| formula | symmetry | case | theory | remark | result |
|---|---|---|---|---|---|
| Ge | - | carbon-nitrogen pair (CGe–NGe), net spin 0 μB at charge -1 and 1 μB at charge -2, in a metastable form at charge -1 | HSE06 hybrid DFT | it has rearranged away from the named sites; one charge is never the lowest (negative U); depends on the cell's size | total mass-weighted distortion ΔQ (-1/-2) 2.88 amu^½ Å; maximum displacement of any atom between the q = -1 and q = -2 geometries 0.13 angstrom |
| monoclinic HfO2 | #14 | calcium-vacancy pair (CaHf–VO), on the O site with 3 Hf neighbours at a mean 2.08 Å, net spin 0 μB at charge +2 and 1 μB at charge +1, in a metastable form at charge +2 | HISS | may be a broken-symmetry spin state; one charge is never the lowest (negative U) | total mass-weighted distortion ΔQ (+2/+1) 3.62 amu^½ Å; maximum displacement of any atom between the q = +2 and q = +1 geometries 0.16 angstrom |
| gallium arsenide (GaAs) | - | rhodium replacing gallium (RhGa), net spin 0 μB at charge +2 and 1 μB at charge +1 | HISS | one charge would lose its carrier to a band | total mass-weighted distortion ΔQ (+2/+1) 2.66 amu^½ Å; maximum displacement of any atom between the q = +2 and q = +1 geometries 0.13 angstrom |
| Si | - | antimony-tellurium pair (SbSi–TeSi), net spin 0 μB at charge +1 and 1 μB at charge 0 | HSE06 hybrid DFT | it has rearranged away from the named sites; depends on the cell's size | total mass-weighted distortion ΔQ (+1/0) 0.80 amu^½ Å; maximum displacement of any atom between the q = +1 and q = 0 geometries 0.06 angstrom |
| Ga vacancy near the HfO2/GaAs(110) interface | - | 3.3 Å into the GaAs from interface 2, the lower (110) face of GaAs against HfO2, at a site bonded to 4 As | HSE06 hybrid DFT | one site in one model; the defect moves or rebonds away from this site; this method missed its lab check; includes rebonding | mass-weighted distortion ΔQ (+1/-2) 22.7 amu^½ Å |
| HfZrO4 | Pc | Y on Zr's site, net spin 2 μB at charge +1 and 1 μB at charge 0 | DD-r2SCAN | the same atoms are lower as another defect | total mass-weighted distortion ΔQ (+1/0) 2.90 amu^½ Å; maximum displacement of any atom between the q = +1 and q = 0 geometries 0.18 angstrom |
| InGaZnO4 | P2/m | Li on Zn's site next to Si on Ga's site, with its cations ordered, net spin 1 μB at charge +1 and 0 μB at charge 0 | HSE06 hybrid DFT | - | total mass-weighted distortion ΔQ (+1/0) 4.18 amu^½ Å; maximum displacement of any atom between the q = +1 and q = 0 geometries 0.33 angstrom |
| alpha-quartz SiO2 | #154 | sulfur-tin pair (SO–SnSi), net spin 0 μB at charge +2 and 1 μB at charge +1, in a metastable form at charge +2 | HISS | it has rearranged away from the named sites; one charge is never the lowest (negative U) | total mass-weighted distortion ΔQ (+2/+1) 15.22 amu^½ Å; maximum displacement of any atom between the q = +2 and q = +1 geometries 1.06 angstrom |
| zinc-blende SiGe | #216 | vacancy-oxygen pair (Vac_Si–O_i), an ordered alloy, net spin 0 μB at charge 0 and 1 μB at charge -1 | r2SCAN meta-GGA | the same atoms are lower as another defect | total mass-weighted distortion ΔQ (0/-1) 1.91 amu^½ Å; maximum displacement of any atom between the q = 0 and q = -1 geometries 0.10 angstrom |
| CaF2 | Fm-3m | Na on Ca's site, net spin 2 μB at charge +1 and 1 μB at charge 0 | DD-r2SCAN | - | total mass-weighted distortion ΔQ (+1/0) 4.55 amu^½ Å; maximum displacement of any atom between the q = +1 and q = 0 geometries 0.61 angstrom |
| magnesium oxide (MgO) | - | silver replacing magnesium (AgMg), net spin 1 μB at charge 0 and 0 μB at charge -1 | HSE06 hybrid DFT | - | total mass-weighted distortion ΔQ (0/-1) 1.42 amu^½ Å; maximum displacement of any atom between the q = 0 and q = -1 geometries 0.13 angstrom |
| Ga vacancy near the Al2SiO5/GaN(0001) interface | - | 4.1 Å into the GaN from interface 2, the N face, (000-1), of GaN against Al2SiO5, at a site bonded to 4 N | HSE06 hybrid DFT | one site in one model; the defect moves or rebonds away from this site; not converged with the cell's size; this method missed its lab check; includes rebonding | mass-weighted distortion ΔQ (+2/0) 12.3 amu^½ Å |
| alpha-Al2O3 | - | platinum replacing aluminum (PtAl), net spin 1 μB at charge +2 and 0 μB at charge +1 | DD-r2SCAN | - | total mass-weighted distortion ΔQ (+2/+1) 1.49 amu^½ Å; maximum displacement of any atom between the q = +2 and q = +1 geometries 0.20 angstrom |
| In on Si's site near the interface of amorphous SiO2 on amorphous InGaZnO4 | - | 2.1 Å into the amorphous SiO2 from interface 1, at a site bonded to 4 O | HSE06 hybrid DFT | one site in one model; includes a wider rearrangement of the stack; involves a charge at which the stack's own anions bond to each other; not converged with the cell's size; its depth differs with its charge; this method missed its lab check; includes rebonding | mass-weighted distortion ΔQ (+1/-1) 31.4 amu^½ Å |
| gallium nitride (GaN) | - | oxygen-hydrogen pair (O_N–H_i), net spin 0 μB at charge +2 and 1 μB at charge +1, in a metastable form at charge +2 | DD-r2SCAN | one charge is never the lowest (negative U); the pair isn't bound at some charges | total mass-weighted distortion ΔQ (+2/+1) 3.97 amu^½ Å; maximum displacement of any atom between the q = +2 and q = +1 geometries 0.41 angstrom |
| aluminum nitride (AlN) | - | germanium-vacancy pair (GeAl–VN), net spin 0 μB at charge -2 and 1 μB at charge -3 | DD-r2SCAN | - | total mass-weighted distortion ΔQ (-2/-3) 2.70 amu^½ Å; maximum displacement of any atom between the q = -2 and q = -3 geometries 0.34 angstrom |